cubic cadmium(II) fluoride, uniaxial strain ε = -2.25% along [111] | PBEsol | energy difference ΔE with respect to the unstrained lattice: 1.341 meV/atom | uniaxial stress (tension positive): -1.388 GPa
Cu1 Sn4 (Ccce, no. 68), uniaxial strain ε = +1% along [010] | PET-MAD-S 1.6 (machine-learned potential) (remark: doubtful) | energy difference ΔE with respect to the unstrained lattice: 0.554 meV/atom | uniaxial stress (tension positive): 0.682 GPa
Ba2 F1 H1 I2 (P-4m2, no. 115), uniaxial strain ε = -0.8% along [110] | LDA | energy difference ΔE with respect to the unstrained lattice: 0.370 meV/atom | uniaxial stress (tension positive): -0.490 GPa
Cl4 Cs2 Rb1 Tl1 (I4/mmm, no. 139), uniaxial strain ε = +2% along [001] | r2SCAN | energy difference ΔE with respect to the unstrained lattice: 1.591 meV/atom | uniaxial stress (tension positive): 0.623 GPa
gallium niobate (C2/m, no. 12), under biaxial strain of +3% in the (010) plane | r2SCAN | energy difference ΔE with respect to the unstrained lattice: 19.47 meV/atom | mean biaxial stress (tension positive): 7.688 GPa
ordered AlTlS0.5Se1.5 (P3m1, no. 156), -3% equibiaxial strain in (0001), other strain components zero | PBEsol | energy difference ΔE with respect to the unstrained lattice: 18.59 meV/atom | mean biaxial stress (tension positive): -4.745 GPa
ordered Hg0.8Cd0.2Se0.4Te0.6 (Imm2, no. 44), under biaxial strain of +0.5% in the (010) plane | Stillinger-Weber (force field) | energy difference ΔE with respect to the unstrained lattice: 0.347 meV/atom | mean biaxial stress (tension positive): 0.355 GPa
PtAg3 (Pm-3m), +2% uniaxial strain along [111] | EAM (force field) | energy difference ΔE with respect to the unstrained lattice: 3.071 meV/atom | uniaxial stress (tension positive): 2.994 GPa
Al2 Ga1 In3 Sb6 (P31m, no. 157), +1.5% equibiaxial strain in (0001), other strain components zero | LDA | energy difference ΔE with respect to the unstrained lattice: 5.204 meV/atom | mean biaxial stress (tension positive): 1.728 GPa
Ra1 S1 Sr1 Te1 (R3m, no. 160), +3% [0001] uniaxial strain, lateral dimensions fixed | r2SCAN+rVV10 | energy difference ΔE with respect to the unstrained lattice: 6.315 meV/atom | uniaxial stress (tension positive): 1.849 GPa
chalcopyrite BeSiN2 (I-42d), +2% biaxial strain in the (110) plane | mBEEF | energy difference ΔE with respect to the unstrained lattice: 11.27 meV/atom | mean biaxial stress (tension positive): 11.21 GPa
CaCl2-type platinum(IV) oxide, -4.5% [001] uniaxial strain, lateral dimensions fixed | PBEsol | energy difference ΔE with respect to the unstrained lattice: 33.88 meV/atom | uniaxial stress (tension positive): -22.16 GPa
As3 Ga2 In4 Sb3 (P3m1, no. 156), uniaxial strain ε = +1% along [1-100] | PBEsol | energy difference ΔE with respect to the unstrained lattice: 0.601 meV/atom | uniaxial stress (tension positive): 0.652 GPa
hexagonal-diamond germanium, uniaxial strain ε = -3% along [1-100] | PET-MAD-S 1.6 (machine-learned potential) | energy difference ΔE with respect to the unstrained lattice: 6.951 meV/atom | uniaxial stress (tension positive): -3.235 GPa
ordered Mg0.25Zn0.75O (Cmmm, no. 65), uniaxial strain ε = -1.2% along [100] | PET-MAD-S 1.6 (machine-learned potential) | energy difference ΔE with respect to the unstrained lattice: 1.071 meV/atom | uniaxial stress (tension positive): -2.905 GPa
yttrium oxyselenide (P-3m1, no. 164), -3% [11-20] uniaxial strain, lateral dimensions fixed | PET-OMAD-S (machine-learned potential) | energy difference ΔE with respect to the unstrained lattice: 9.576 meV/atom | uniaxial stress (tension positive): -6.246 GPa
B1 La1 N2 (R-3m, no. 166), under biaxial strain of -2.25% in the (10-10) plane | PET-MAD-S 1.6 (machine-learned potential) | energy difference ΔE with respect to the unstrained lattice: 10.19 meV/atom | mean biaxial stress (tension positive): -4.455 GPa
ordered Ge0.25Si0.75 (P3m1, no. 156), under biaxial strain of -2.4% in the (0001) plane | PBEsol | energy difference ΔE with respect to the unstrained lattice: 16.66 meV/atom | mean biaxial stress (tension positive): -5.587 GPa
3R-tungsten disulphide (R3m, no. 160), [11-20], [0001] shear strain component = +6.75% | vdW-DF-cx | energy difference ΔE with respect to the unstrained lattice: 5.322 meV/atom | shear stress component: 1.381 GPa
Ca1 Cu4 P2 (R-3m, no. 166), under biaxial strain of +1% in the (0001) plane | PET-OMAD-S (machine-learned potential) | energy difference ΔE with respect to the unstrained lattice: 2.220 meV/atom | mean biaxial stress (tension positive): 2.441 GPa
ordered In0.5Al0.5P0.75As0.25 (R3m, no. 160), uniaxial strain ε = -1% along [0001] | GFN1-xTB (tight binding) | energy difference ΔE with respect to the unstrained lattice: 0.578 meV/atom | uniaxial stress (tension positive): -0.763 GPa
ZrSn2S3Se3 (P3m1), +0.5% biaxial strain in the (0001) plane | LDA | energy difference ΔE with respect to the unstrained lattice: 0.480 meV/atom | mean biaxial stress (tension positive): 0.706 GPa
ZnPbSn2P3Sb (P1), -0.5% biaxial strain in the (100) plane | PBEsol | energy difference ΔE with respect to the unstrained lattice: 0.160 meV/atom | mean biaxial stress (tension positive): -0.198 GPa
Al2 B1 P3 (P3m1, no. 156), +3% [0001] uniaxial strain, lateral dimensions fixed | PET-OMat-S (machine-learned potential) | energy difference ΔE with respect to the unstrained lattice: 10.57 meV/atom | uniaxial stress (tension positive): 6.255 GPa
Sc2InAlN4 (P2/m), +3.6% uniaxial strain along [100] | PET-OMAD-S (machine-learned potential) | energy difference ΔE with respect to the unstrained lattice: 11.72 meV/atom | uniaxial stress (tension positive): 9.207 GPa
MgCd4Se5 (R3m), -1.2% biaxial strain in the (0001) plane | PET-OMAD-S (machine-learned potential) | energy difference ΔE with respect to the unstrained lattice: 1.942 meV/atom | mean biaxial stress (tension positive): -0.962 GPa
Ag1 Cl4 Cu3 (I-42m, no. 121), under biaxial strain of -1.6% in the (001) plane | r2SCAN | energy difference ΔE with respect to the unstrained lattice: 0.679 meV/atom | mean biaxial stress (tension positive): -0.327 GPa
Li1 Na1 O4 Si1 Sr1 (I-4, no. 82), under biaxial strain of -2% in the (001) plane | r2SCAN+D4 | energy difference ΔE with respect to the unstrained lattice: 4.781 meV/atom | mean biaxial stress (tension positive): -3.211 GPa
L12 Fe3Ga, [001], [110] shear strain component = +3% | PET-OMat-S (machine-learned potential) | energy difference ΔE with respect to the unstrained lattice: 3.767 meV/atom | shear stress component: 3.310 GPa
silver aluminum diselenide (P-4m2, no. 115), +2.4% equibiaxial strain in (001), other strain components zero | MACE-MPA-0+D3(BJ) (machine-learned potential) | energy difference ΔE with respect to the unstrained lattice: 9.292 meV/atom | mean biaxial stress (tension positive): 2.439 GPa
ordered Na0.5Li0.5AuF4 (C2/m, no. 12), under biaxial strain of +3.6% in the (001) plane | WC | energy difference ΔE with respect to the unstrained lattice: 8.108 meV/atom | mean biaxial stress (tension positive): 2.419 GPa
ordered GaP0.5Sb0.5 (R3m, no. 160), under biaxial strain of +2.4% in the (0001) plane | LDA | energy difference ΔE with respect to the unstrained lattice: 12.03 meV/atom | mean biaxial stress (tension positive): 3.200 GPa